First-principles data

HSE06 run on Rh₃NiGa₂ (P4/mmm), (110) surface plane, 6.3 Å film (remark: doubtful: it includes the strain energy of another functional's geometry) finished: specific surface energy = 1.63 J m-2
CAM-B3LYP run on In₃Ga₄AsSb₆ (Cm), V_Ga (q = 0) defect (site 3 of 4), 42-atom cell finished: calculated energy separation between the highest filled and lowest empty states = 0.000 eV
HLE16 run on Al₂B₅N₇ (Cm), V_B (q = 0) defect (site 2 of 3), 42-atom cell finished: total spin magnetic moment of the cell = 1 μB, maximum spin magnetic moment on a single atom = 0.674 μB
r2SCAN run on Fe₂IrRh₆ (C2/m) finished: unit cell dimension a = 13.88 angstrom, unit cell dimension b = 2.696 angstrom, lattice parameter c = 7.208 angstrom, theoretical density = 12.56 g cm⁻³, mean NN distance = 2.636 angstrom, lattice parameter β (conventional cell) = 115.4 °
PBEsol run on FeCo3Ni8 (P-31m), (10-10) surface, 7.4 Å film finished: net spin moment = 1.10 μB per atom
optB86b-vdW run on Fe3As (P63/mmc), (10-10) surface, 13.0 Å film (remark: doubtful: it includes the strain energy of another functional's geometry) finished: specific surface energy = 1.14 J m-2
HSE06 run on SrMg₂Rh (Cmcm), In_Mg defect, 1 in 16 finished: DOS within ~0.4 eV of EF = 0.425 states/eV per atom
r²SCAN+rVV10 run on In₂Ga₄P₅As (P3m1), Si_Ga defect (site 2 of 4), 1 in 16 finished: calculated energy separation between the highest filled and lowest empty states = 0.000 eV
r2SCAN run on Mg₃RhPt₂ (P3̄m1), V_Rh (q = 0) defect, 48-atom cell finished: average nearest-neighbor outward relaxation at the defect site = -0.034 angstrom, maximum host-atom displacement Δr_max = 0.049 angstrom
r2SCAN run on La₂Pt₂Au (P4/mbm) finished: volume per atom = 23.9 Å^3/atom
HSE06 run on Mg₃Y₃PtGa₂ (P31m), V_Y (q = 0) defect, 27-atom cell finished: DOS within ~0.4 eV of EF = 0.619 states/eV per atom
r²SCAN+D3(BJ)-ATM run on FrCdI3 (C2/m), (001) surface, 12.2 Å film finished: electron affinity χ = 2.58 eV
HSE06 run on Sr₂Pt₂Al₃ (C2/m) finished: volume per atom = 22.3 Å^3/atom
MACE-MPA-0 (machine-learned potential) run on NaAg₃ZrSe₃S (R3m) finished: volume per atom = 27.9 Å^3/atom
r2SCAN run on Hf₂Ti₃Al₂C₃ (R3̄m), Al_Ti (q = 0) defect (6-fold site), 40-atom cell, from the pure elements finished: formation energy E_f = 2.98 eV
SevenNet-0 (machine-learned potential) run on Ag₂PdO₂ (Immm), (010) surface plane, 6.7 Å film finished: specific surface energy = 0.55 J m-2
PBEsol run on Ir₂In₅, (001) thin film, about 11 Å thick finished: WF = 4.14 eV
PBEsol run on PdSnF₆ (P3̄1c), Bi_Pd defect, 1 in 6 finished: substitution energy = -4.83 eV
HSE06 run on Nb₂Cu₃Al (P6₃/mmc) finished: DOS within ~0.4 eV of EF = 0.545 states/eV per atom, DOS spin polarization near EF = -48.04 %, maximum spin magnetic moment on a single atom = 0.717 μB
vdW-DF run on W2MoN3 (P-6m2), neutral W-on-Mo antisite, 24-atom cell, from the pure elements (remark: doubtful: it includes the strain energy of another functional's geometry) finished: formation energy E_f = 0.59 eV
r2SCAN run on Cs2AuH5 (I4mm) finished: volume per atom = 23.1 Å^3/atom
PBEsol+D3 run on InGa₄As₅ (Cm), V_As (q = 0) defect (site 3 of 5), 30-atom cell, from the pure elements (remark: doubtful: it includes the strain energy of another functional's geometry) finished: formation energy E_f = 3.08 eV
r2SCAN run on Pt2SnBi (P-6m2), neutral Bi-on-Pt antisite, 32-atom cell finished: average nearest-neighbor outward relaxation at the defect site = 0.164 angstrom, maximum host-atom displacement Δr_max = 0.227 angstrom
HISS run on WSnS₂Se₂ (Cm), freestanding sheet, 1 layer (remark: doubtful) finished: WF = 6.12 eV
PBEsol run on UCu₄Al₈ (I4/mmm), Mn_Cu defect, 1 in 8 (remark: doubtful) finished: DOS within ~0.4 eV of EF = 0.701 states/eV per atom, DOS spin polarization near EF = 50.64 %, total spin magnetic moment of the cell = 4.137 μB, maximum spin magnetic moment on a single atom = 2.056 μB
r2SCAN run on LaZrCu (Cmcm), (001) surface plane, 12.3 Å film finished: DOS within ~0.2 eV of EF = 1.072 states/eV per atom
r²SCAN+D4 run on Cd₅S₄Se (R3̄m), (112̄0) surface plane, 3.8 Å film finished: specific surface energy = 0.64 J m-2
HSE06 run on W₅Mo₃ (Pmm2), Oᵢ (q = 0) defect, 32-atom cell, W-rich (remark: doubtful: it includes the strain energy of another functional's geometry) finished: formation energy E_f = 0.45 eV
rev-vdW-DF2 run on La₂Rh₄InSn₃ (P4̄m2), V_Rh (q = 0) defect (site 3 of 3), 30-atom cell, from the pure elements (remark: doubtful: it includes the strain energy of another functional's geometry) finished: formation energy E_f = 0.55 eV
LDA run on Cd4Hg2Se5Te (P3m1), Ga substituting for Hg (site 2 of 2), 1 in 6 (remark: doubtful) finished: total spin magnetic moment of the cell = 0.000 μB, maximum spin magnetic moment on a single atom = 0.000 μB
rMS-RPBEl run on Ca₃Mg₂Al (P2/m), V_Mg (q = 0) defect (next to 8 Ca and 6 Mg), 48-atom cell finished: DOS within ~0.4 eV of EF = 0.663 states/eV per atom
LDA run on Ca₂SnS₄ (Pbam), Hᵢ (q = 0) defect, 28-atom cell, from the pure elements (remark: doubtful: it includes the strain energy of another functional's geometry) finished: formation energy E_f = 0.18 eV